Computed values

| Compound | Symmetry | System | Theory | Remark | Result |
|---|---|---|---|---|---|
| rhombohedral germanium telluride | - | free carriers (electrons) | HSE06+SOC | - | highest power factor over relaxation time (300 K) 50 ×10¹⁰ W/(m K² s); highest power factor over relaxation time (600 K) 170 ×10¹⁰ W/(m K² s); highest power factor over relaxation time (900 K) 330 ×10¹⁰ W/(m K² s) |
| cotunnite-type calcium fluoride | - | free carriers (electrons) | HSE06+SOC | - | highest power factor over relaxation time (with a coefficient of at least 100 microvolt per K, 600 K) 8.5 ×10¹⁰ W/(m K² s); highest power factor over relaxation time (with a coefficient of at least 100 microvolt per K, 900 K) 16 ×10¹⁰ W/(m K² s) |
| hexagonal ordered W₀.₇₅Mo₀.₂₅Te₂ | P6̄m2 | free carriers (electrons) | r²SCAN+SOC | The undoped crystal's own electrons and holes change the coefficient by 10 μV/K or more up to 10¹⁸ per cm³ at 600 K and up to 10¹⁹ at 900 K, and the second set's often at heavier doping and lower temperature too. Those values hang on the gap, and on giving electrons and holes the same relaxation time. r2SCAN usually makes a gap too narrow | highest power factor over relaxation time (300 K) 14 ×10¹⁰ W/(m K² s); highest power factor over relaxation time (600 K) 39 ×10¹⁰ W/(m K² s); highest power factor over relaxation time (900 K) 57 ×10¹⁰ W/(m K² s) |
| monoclinic ScBiCa₂O₆ | P2₁/c | hole transport | r²SCAN+SOC | - | highest power factor over relaxation time (300 K) 21 ×10¹⁰ W/(m K² s); highest power factor over relaxation time (600 K) 29 ×10¹⁰ W/(m K² s); highest power factor over relaxation time (900 K) 29 ×10¹⁰ W/(m K² s) |
| layered perovskite lanthanum dititanate | P2₁ | hole transport | HSE06+SOC | The holes are so heavy that they may hop rather than move in bands, which the calculation assumes | highest power factor over relaxation time (900 K) 6.5 ×10¹⁰ W/(m K² s) |
| Bi7Ta3O18 | P1 | electrons | r²SCAN+SOC | - | highest power factor over relaxation time (600 K) 6.3 ×10¹⁰ W/(m K² s); highest power factor over relaxation time (900 K) 6.6 ×10¹⁰ W/(m K² s) |
| Ba2CaPd3O6 | Fmmm | electrons | HSE06+SOC | - | highest power factor over relaxation time (300 K) 21 ×10¹⁰ W/(m K² s); highest power factor over relaxation time (600 K) 23 ×10¹⁰ W/(m K² s); highest power factor over relaxation time (900 K) 22 ×10¹⁰ W/(m K² s) |
| orthorhombic VAg₃Se₂S₂ | Cmm2 | free carriers (electrons) | HSE06+SOC | The electrons are so heavy that they may hop rather than move in bands, which the calculation assumes | highest power factor over relaxation time (300 K) 18 ×10¹⁰ W/(m K² s); highest power factor over relaxation time (600 K) 24 ×10¹⁰ W/(m K² s); highest power factor over relaxation time (900 K) 24 ×10¹⁰ W/(m K² s) |
| rhombohedral ordered CdSe₀.₂S₀.₈ | R3m | hole transport | r²SCAN+SOC | - | highest power factor over relaxation time (with a coefficient of at least 100 microvolt per K, 900 K) 17 ×10¹⁰ W/(m K² s) |
| orthorhombic RhPtCuS₄ | Imma | hole transport | HSE06+SOC | - | highest power factor over relaxation time (300 K) 33 ×10¹⁰ W/(m K² s); highest power factor over relaxation time (600 K) 52 ×10¹⁰ W/(m K² s); highest power factor over relaxation time (900 K) 59 ×10¹⁰ W/(m K² s) |
| trigonal Mo₂WTe₄Se₂ | P3m1 | free carriers (electrons) | r²SCAN+SOC | The undoped crystal's own electrons and holes change the coefficient by 10 μV/K or more up to 10¹⁸ per cm³ at 600 K and up to 10¹⁹ at 900 K, and the second set's often at heavier doping and lower temperature too. Those values hang on the gap, and on giving electrons and holes the same relaxation time. r2SCAN usually makes a gap too narrow. HSE06 gives these bands a gap of 0.71 eV | highest power factor over relaxation time (with a coefficient of at least 100 microvolt per K, 300 K) 5.0 ×10¹⁰ W/(m K² s); highest power factor over relaxation time (with a coefficient of at least 100 microvolt per K, 600 K) 9.6 ×10¹⁰ W/(m K² s); highest power factor over relaxation time (with a coefficient of at least 100 microvolt per K, 900 K) 16 ×10¹⁰ W/(m K² s) |
| orthorhombic ordered Bi₂Se₁.₅S₁.₅ | Pmc2₁ | hole transport | r²SCAN+SOC | The undoped crystal's own electrons and holes change the coefficient by 10 μV/K or more up to 10¹⁹ per cm³ at 900 K, and the second set's often at heavier doping and lower temperature too. Those values hang on the gap, and on giving electrons and holes the same relaxation time. r2SCAN usually makes a gap too narrow. HSE06 gives these bands a gap of 1.11 eV | highest power factor over relaxation time (600 K) 13 ×10¹⁰ W/(m K² s); highest power factor over relaxation time (900 K) 24 ×10¹⁰ W/(m K² s) |
| 6H-zinc selenide | - | hole transport | HSE06+SOC | - | highest power factor over relaxation time (300 K) 5.5 ×10¹⁰ W/(m K² s); highest power factor over relaxation time (600 K) 13 ×10¹⁰ W/(m K² s); highest power factor over relaxation time (900 K) 26 ×10¹⁰ W/(m K² s) |
| rhombohedral magnesium sulfide (MgS) | R3m | free carriers (electrons) | r²SCAN+SOC | - | highest power factor over relaxation time (with a coefficient of at least 100 microvolt per K, 600 K) 7.2 ×10¹⁰ W/(m K² s); highest power factor over relaxation time (with a coefficient of at least 100 microvolt per K, 900 K) 30 ×10¹⁰ W/(m K² s) |
| rhombohedral Ag₄SrSb₂ | R3̄m | hole transport | HSE06+SOC | - | highest power factor over relaxation time (900 K) 3.5 ×10¹⁰ W/(m K² s) |
| monoclinic Ba(BrO₃)₂·H₂O | C2/c | hole transport | HSE06+SOC | The holes are so heavy that they may hop rather than move in bands, which the calculation assumes | highest power factor over relaxation time (300 K) 12 ×10¹⁰ W/(m K² s); highest power factor over relaxation time (600 K) 12 ×10¹⁰ W/(m K² s); highest power factor over relaxation time (900 K) 11 ×10¹⁰ W/(m K² s) |
| rhombohedral Bi₂GeSe₄ | R3̄m | free carriers (electrons) | r²SCAN+SOC | The undoped crystal's own electrons and holes change the coefficient by 10 μV/K or more up to 10¹⁹ per cm³ at 600 K and up to 10¹⁹ at 900 K, and the second set's often at heavier doping and lower temperature too. Those values, of which some even have their sign reversed, hang on the gap, and on giving electrons and holes the same relaxation time. r2SCAN usually makes a gap too narrow. HSE06 gives these bands a gap of 0.33 eV | highest power factor over relaxation time (with a coefficient of at least 100 microvolt per K, 300 K) 1.9 ×10¹⁰ W/(m K² s) |
| monoclinic NbInSr₂O₆ | P2₁/c | hole transport | r²SCAN+SOC | - | highest power factor over relaxation time (300 K) 23 ×10¹⁰ W/(m K² s); highest power factor over relaxation time (600 K) 31 ×10¹⁰ W/(m K² s); highest power factor over relaxation time (900 K) 33 ×10¹⁰ W/(m K² s) |
| hexagonal BaLiP | P6₃/mmc | hole transport | HSE06+SOC | - | highest power factor over relaxation time (with a coefficient of at least 100 microvolt per K, 600 K) 22 ×10¹⁰ W/(m K² s) |
| HgGeSe | C2/m | holes | r²SCAN+SOC | The undoped crystal's own electrons and holes change the coefficient by 10 μV/K or more up to 10²⁰ per cm³ at 300 K, up to 10²⁰ at 600 K and up to 10²⁰ at 900 K, and the second set's often at heavier doping and lower temperature too. Those values, of which some even have their sign reversed, hang on the overlap, and on giving electrons and holes the same relaxation time. r2SCAN can close a real gap. HSE06 gives these bands no gap | highest power factor over relaxation time (300 K) 0.47 ×10¹⁰ W/(m K² s) |
| rhombohedral MgBi₂Te₄ | R3̄m | free carriers (electrons) | r²SCAN+SOC | The undoped crystal's own electrons and holes change the coefficient by 10 μV/K or more up to 10¹⁸ per cm³ at 300 K, up to 10¹⁹ at 600 K and up to 10¹⁹ at 900 K, and the second set's often at heavier doping and lower temperature too. Those values hang on the gap, and on giving electrons and holes the same relaxation time. r2SCAN usually makes a gap too narrow. HSE06 gives these bands a gap of 0.16 eV | highest power factor over relaxation time (300 K) 3.6 ×10¹⁰ W/(m K² s); highest power factor over relaxation time (600 K) 10 ×10¹⁰ W/(m K² s) |
| rhombohedral Bi₂Ge₃Te₆ | R3m | hole transport | r²SCAN+SOC | The undoped crystal's own electrons and holes change the coefficient by 10 μV/K or more up to 10²⁰ per cm³ at 300 K, up to 10²⁰ at 600 K and up to 10²⁰ at 900 K, and the second set's often at heavier doping and lower temperature too. Those values, of which some even have their sign reversed, hang on the overlap, and on giving electrons and holes the same relaxation time. r2SCAN can close a real gap. HSE06 gives these bands no gap | highest power factor over relaxation time (300 K) 4.5 ×10¹⁰ W/(m K² s); highest power factor over relaxation time (600 K) 3.9 ×10¹⁰ W/(m K² s); highest power factor over relaxation time (900 K) 6.8 ×10¹⁰ W/(m K² s) |
| hexagonal GST124 | R3̄m | free carriers (electrons) | r²SCAN+SOC | The undoped crystal's own electrons and holes change the coefficient by 10 μV/K or more up to 10¹⁸ per cm³ at 300 K, up to 10¹⁹ at 600 K and up to 10²⁰ at 900 K, and the second set's often at heavier doping and lower temperature too. Those values, of which some even have their sign reversed, hang on the gap, and on giving electrons and holes the same relaxation time. r2SCAN usually makes a gap too narrow. HSE06 gives these bands a gap of 0.21 eV | highest power factor over relaxation time (600 K) 87 ×10¹⁰ W/(m K² s); highest power factor over relaxation time (900 K) 140 ×10¹⁰ W/(m K² s) |
| LaLuO3 | R-3c | electrons | HSE06+SOC | - | highest power factor over relaxation time (300 K) 7.8 ×10¹⁰ W/(m K² s); highest power factor over relaxation time (600 K) 23 ×10¹⁰ W/(m K² s); highest power factor over relaxation time (900 K) 39 ×10¹⁰ W/(m K² s) |
| SrCeO3 | Pnma | holes | r²SCAN+SOC | - | highest power factor over relaxation time (900 K) 35 ×10¹⁰ W/(m K² s) |
| NaLi3Si6 | Pnma | holes | r²SCAN+SOC | The undoped crystal's own electrons and holes change the coefficient by 10 μV/K or more up to 10¹⁸ per cm³ at 300 K, up to 10¹⁹ at 600 K and up to 10²⁰ at 900 K, and the second set's often at heavier doping and lower temperature too. Those values hang on the gap, and on giving electrons and holes the same relaxation time. r2SCAN usually makes a gap too narrow. HSE06 gives these bands a gap of 0.47 eV | highest power factor over relaxation time (900 K) 15 ×10¹⁰ W/(m K² s) |
| BiSb3Te6 | R3m | electrons | HSE06+SOC | - | highest power factor over relaxation time (with a coefficient of at least 100 microvolt per K, 300 K) 2.5 ×10¹⁰ W/(m K² s); highest power factor over relaxation time (with a coefficient of at least 100 microvolt per K, 600 K) 7.4 ×10¹⁰ W/(m K² s); highest power factor over relaxation time (with a coefficient of at least 100 microvolt per K, 900 K) 14 ×10¹⁰ W/(m K² s) |
| tetragonal SnSrP | P4/nmm | free carriers (electrons) | r²SCAN+SOC | The undoped crystal's own electrons and holes change the coefficient by 10 μV/K or more up to 10²¹ per cm³ at 300 K, up to 10²¹ at 600 K and up to 10²¹ at 900 K, and the second set's often at heavier doping and lower temperature too. Those values hang on the overlap, and on giving electrons and holes the same relaxation time. r2SCAN can close a real gap. HSE06 gives these bands no gap | highest power factor over relaxation time (300 K) 0.19 ×10¹⁰ W/(m K² s); highest power factor over relaxation time (600 K) 1.1 ×10¹⁰ W/(m K² s); highest power factor over relaxation time (900 K) 2.8 ×10¹⁰ W/(m K² s) |
| α-lead dioxide | - | free carriers (electrons) | HSE06+SOC | - | highest power factor over relaxation time (300 K) 1.3 ×10¹⁰ W/(m K² s); highest power factor over relaxation time (600 K) 3.5 ×10¹⁰ W/(m K² s); highest power factor over relaxation time (900 K) 6.0 ×10¹⁰ W/(m K² s) |
| orthorhombic magnesium metasilicate (MgSiO₃) | Pbca | free carriers (electrons) | HSE06 hybrid DFT | - | highest power factor over relaxation time (600 K) 7.8 ×10¹⁰ W/(m K² s); highest power factor over relaxation time (900 K) 14 ×10¹⁰ W/(m K² s) |
| orthorhombic VAgRb₂S₄ | Fddd | free carriers (electrons) | r²SCAN+SOC | The undoped crystal's own electrons and holes change the coefficient by 10 μV/K or more up to 10¹⁸ per cm³ at 900 K, and the second set's often at heavier doping and lower temperature too. Those values hang on the gap, and on giving electrons and holes the same relaxation time. r2SCAN usually makes a gap too narrow; The electrons are so heavy that they may hop rather than move in bands, which the calculation assumes | highest power factor over relaxation time (300 K) 9.2 ×10¹⁰ W/(m K² s); highest power factor over relaxation time (600 K) 14 ×10¹⁰ W/(m K² s); highest power factor over relaxation time (900 K) 14 ×10¹⁰ W/(m K² s) |
| orthorhombic LiKO | Cmce | hole transport | HSE06+SOC | - | highest power factor over relaxation time (300 K) 32 ×10¹⁰ W/(m K² s); highest power factor over relaxation time (600 K) 47 ×10¹⁰ W/(m K² s); highest power factor over relaxation time (900 K) 49 ×10¹⁰ W/(m K² s) |